1. Mg3Cd3S5Se (No. 156): DFT-PBE conduction-band effective mass 0.20 m₀